Calculated properties

Compound  Space group  Theory  Remark  Result
ThCuIn  F-43m  DFT-r2SCAN  -  cell volume per atom 24.6 Å³ per atom
Ag3Zn  P63/mmc  DFT-r2SCAN  -  avg. Bader charge (Ag) -0.11 e; avg. Bader charge (Zn) 0.33 e
ScPd4Sn  C2/m  DFT-r2SCAN  -  cell volume per atom 16.5 Å³ per atom
Sc5Si2Bi  I4/mcm  DFT-r2SCAN  -  avg. Bader charge (Sc) 1.28 e; avg. Bader charge (Si) -2.14 e; avg. Bader charge (Bi) -2.13 e
Sc2AuZn  P4/mmm  DFT-r2SCAN  -  width of the photon-energy range with hyperbolic dispersion 0.00 eV; interband ε2 averaged over 800–2500 nm 34
AgFe(SeO3)2  Pna21  r2SCAN+U  -  electron effective mass along b 7.3 m_e; electron mass parallel to the c-axis 30 m_e
La2PtGe  P21/m  DFT-r2SCAN  -  density of states at the Fermi level 0.31 per eV per atom
Ag3Zn2Al2  P-1  DFT-r2SCAN  -  ε″ (interband, 3 eV) 9.4; ε″ (interband, 5 eV) 3.3
MgTi4S8  R-3m  DFT-r2SCAN  -  mean Mg Bader volume 5.7 Å³; mean Ti Bader volume 8.9 Å³; mean S Bader volume 26.1 Å³
Cs4AlSbCl12  P4/mmm  r2SCAN+rVV10  -  VB1–VB2 splitting 0.04 eV
K5SnSb3  P21/c  r2SCAN+rVV10  -  K 3p orbital occupancy per atom 6.0; mean energy of the filled potassium 3p states measured from the valence band edge -14.69 eV; Sn 5s orbital occupancy per atom 1.4; mean energy of the filled tin 5s states measured from the valence band edge -7.45 eV; Sn 5p orbital occupancy per atom 2.5; Sb 5s orbital occupancy per atom 1.7
SrEuMnO4  I4mm  r2SCAN+U  -  R(450 nm) 12 %; R(550 nm) 11 %; R(633 nm) 15 %; R(650 nm) 16 %
ZrAuZn  P63/mmc  DFT-r2SCAN  -  calculated band gap in the presence of spin-orbit coupling 0.00 eV
Rh3Sn2Ge  Cmcm  DFT-r2SCAN  -  bulk elastic modulus 158 GPa
Sc4SiSe2S  P2/m  DFT-r2SCAN  -  Sc 3d orbital occupancy per atom 1.9; mean energy of the filled scandium 3d states measured from the Fermi level -3.12 eV; Si 3p orbital occupancy per atom 3.4; mean energy of the filled silicon 3p states measured from the Fermi level -2.30 eV; Se 4p orbital occupancy per atom 4.8; mean energy of the filled selenium 4p states measured from the Fermi level -4.73 eV
LaHfNi4Al2  P-6m2  DFT-r2SCAN  -  La 5d orbital occupancy per atom 2.3; mean energy of the filled lanthanum 5d states measured from the Fermi level -2.26 eV; La 4f orbital occupancy per atom 0.2; mean energy of the filled lanthanum 4f states measured from the Fermi level -1.64 eV; Hf 5d orbital occupancy per atom 3.1; mean energy of the filled hafnium 5d states measured from the Fermi level -2.89 eV
VMn3Pd12  P4/mmm  DFT-r2SCAN  -  ΔEf -0.34 eV atom⁻¹
RbTl2AsBr6  R-3  r2SCAN+rVV10  -  conduction-band effective mass 1.30 m_e
ScTaPt6  P4/mmm  DFT-r2SCAN  -  mean Sc Bader volume 9.3 Å³; mean Ta Bader volume 11.6 Å³; mean Pt Bader volume 17.5 Å³
La3CoSi2  Pnma  DFT-r2SCAN  -  ΔEf -0.59 eV atom⁻¹
Sc2MgZn8  Immm  DFT-r2SCAN  -  absolute value of eQV_zz/h at the magnesium nucleus 3.30 MHz; highest-frequency Mg NQR line 0.957 MHz
Cs2CeAg2Te4  C2/m  r2SCAN+rVV10  -  cesium electric field gradient (Vzz) -4.73 ×10²¹ V/m²; asymmetry parameter of the electric field gradient at Cs 0.06; absolute value of eQV_zz/h at the cesium nucleus 0.392 MHz; highest-frequency Cs NQR line 0.084 MHz; silver electric field gradient (Vzz) -1.16 ×10²¹ V/m²; asymmetry parameter of the electric field gradient at Ag 0.38
NiMoF6  R-3  r2SCAN+U  -  linear pressure coefficient of Eg -10.0 meV/GPa; calculated volume deformation potential of the band gap aV 0.27 eV; calculated aV (lowest direct gap) 0.07 eV; slope of ln(magnetic moment) vs. ln(volume) 0.03; bulk modulus (K) 26.5 GPa
TiWIr6  P-6m2  DFT-r2SCAN  -  unscreened plasma energy of the conduction electrons 4.83 eV; minimum Drude plasma frequency over polarization directions 4.45 eV; first (lowest) plasmon energy 13.49 eV; solar absorptance αs (opaque) 40 %; T_lum (film thickness 10 nm) 10 %; width of the photon-energy range with hyperbolic dispersion 0.00 eV
Cs2GeP4O13  P-1  DFT-r2SCAN  -  44 component of the elastic stiffness tensor in Voigt notation 8.8 GPa; 55 component of the elastic stiffness tensor in Voigt notation 22.6 GPa; 66 component of the elastic stiffness tensor in Voigt notation 29.1 GPa; 14 component of the elastic stiffness tensor in Voigt notation 4.9 GPa; 15 component of the elastic stiffness tensor in Voigt notation -9.4 GPa; 16 component of the elastic stiffness tensor in Voigt notation -12.8 GPa
Tl2MnF5·H2O  Cmcm  r2SCAN+U+rVV10  -  11 component of the elastic stiffness tensor in Voigt notation 37.2 GPa; 12 component of the elastic stiffness tensor in Voigt notation 27.4 GPa; 13 component of the elastic stiffness tensor in Voigt notation 23.2 GPa; 22 component of the elastic stiffness tensor in Voigt notation 43.3 GPa; 23 component of the elastic stiffness tensor in Voigt notation 32.3 GPa; 33 component of the elastic stiffness tensor in Voigt notation 93.9 GPa
NdHo3S6  P21/m  DFT-HSE06  4f levels left out  calculated smallest direct band-gap energy Eg,dir 1.80 eV
Cs2CeS3  Cmcm  r2SCAN+rVV10  -  linear pressure coefficient of Eg 15.0 meV/GPa; calculated volume deformation potential of the band gap aV -0.32 eV; calculated aV (lowest direct gap) -0.29 eV; bulk modulus (K) 21.2 GPa
Ba2AgN  R3m  r2SCAN+rVV10 shifted to the HSE06 gap  -  calculated E_onset − Eg 0.22 eV; direct optical absorption onset E_onset at 10 μm⁻¹ 1.31 eV; direct contribution to the absorption coefficient at 589 nm 32 per μm; ideal PCE at 0.5 μm absorber thickness (direct transitions only) 22.5 %
Nb4GaC2  Cmcm  DFT-r2SCAN  -  C_abs/V of a small sphere in water (400–700 nm) 13 μm²/μm³; C_abs/V of a small sphere in water (700–1350 nm) 4.5 μm²/μm³
Ti2SeS3  R-3m  r2SCAN+rVV10  -  3d-projected local density of states at the Fermi level per eV per titanium atom 0.11; 4p-projected local density of states at the Fermi level per eV per selenium atom 0.071; 3p-projected local density of states at the Fermi level per eV per sulfur atom 0.035
Ba3Ca(CN2)N2  Pnma  DFT-r2SCAN  -  density-of-states mass of conduction electrons 1.1 m_e; NC (300 K) 2.8e+19 cm^-3; energy separation to the next conduction band 0.02 eV; effective mass of holes 12 m_e; m*_DOS,h 15 m_e; VB effective density of states at room temperature 1.4e+21 cm^-3